Computed values

Within PBE0-D3(BJ), the gas-phase reaction HfCl3(NHtBu) → HfCl3 + NHtBu is found to have a Hf-N distance to the leaving ligand in the reactant of 1.976 Å, a total Wiberg-Mayer bond order to the leaving ligand of 1.15, a relaxed force constant of the bond that breaks of 366 N/m, a Bader charge on the leaving ligand in the reactant of -0.50 e and an electronic dissociation energy to unrelaxed fragments of 457 kJ/mol.
Within r2SCAN, an interstitial C atom in baddeleyite-type HfO$_2$ (net spin moment: 1 μB for charge -3, 0 μB for charge -4, metastable defect configuration for charge -3) (remark: one charge is never the lowest (negative U); the same atoms are lower as another defect; such energies were too low in their lab check) is found to have a vertical emission energy if radiative (electron capture at charge -3) of 0.16 eV and a vertical photoionization energy (electron release from charge -4) of 2.57 eV.
Within rev-vdW-DF2, the band of the bend of CH bonded to two C and Hf (the 5th highest in wavenumber of 6 such; 2 modes per cell) at the reacting site after the step Si-H* + HfCp(NMe2)3 → Si-Hf(C5H5)(NMe2)2* + HNMe2 on H-terminated Si(100)-(2×1) (one H per dimer atom) (1.2 nm² surface cell) (remark: not checked against measurements; the product may have lower forms) is found to have an infrared intensity (per cell, field normal to the surface) of 0.3 km/mol.
a free-standing (110) film of 5 cation layers cut from cubic (fluorite, Fm-3m) CeO2 (bare) was studied in r²SCAN+rVV10 (remark: not checked against measurements), where its spacing between cation layers 1 and 2 (counted from the surface, mean of both faces) equals 1.688 Å and its spacing between cation layers 2 and 3 (counted from the surface, mean of both faces) equals 1.996 Å.
The V_Al–C complex in Al$_3$Sc [Pm$\bar{3}$m] (C adjacent to 3 Al and 2 Sc, including the cost of creating the vacancy, diamond as C source, elemental reservoir for the removed Al) was studied in r2SCAN (remark: not checked against measurements), where its solution energy (without zero-point energy) equals 2.36 eV.
An O atom (neighbours In at 2.03 Å (which has 4 O), In at 2.14 Å (4 O), In at 2.17 Å (6 O); 2.0 Å from the defect) at an O vacancy (charge +2; the missing O was bonded to 4 In; nearest metals In at 2.2 Å, In at 2.2 Å, In at 2.7 Å, In at 3.4 Å and In at 3.7 Å) in amorphous indium gallium zinc oxide with an atomic ratio of In:Ga:Zn = 4:1:1 was studied in r²SCAN with half a core hole (remark: such values missed their lab check; a learned potential made the glass; includes a lasting rearrangement of the glass), where its shift of the onset of the O K-edge absorption (relative to the same atom without the defect) equals 0.09 eV and its shift of the centroid of the O K-edge absorption (relative to the same atom without the defect) equals -0.38 eV.
Within rev-vdW-DF2, the ligand dissociation step AlH(acac)(ad) → AlH(ad) + acac(ad) on the Al/Rh-terminated (110) face of RhAl (acac: acetylacetonate) (remark: this method puts whole depositions too far uphill) is found to have a reaction energy (each species adsorbed separately) of 1.46 eV.
Ta(CH$_3$)(NH$_2$)Cl$_2$* dissociation into Ta(NH$_2$)Cl$_2$* + CH$_3$* on the nitrogen-terminated (10$\bar{1}$1) surface of ε-TaN was studied in rev-vdW-DF2 (remark: this method missed its lab check; the barrier may be too low, as DFT didn't follow the whole path), where its activation barrier from the adsorbed reactant equals 0.58 eV.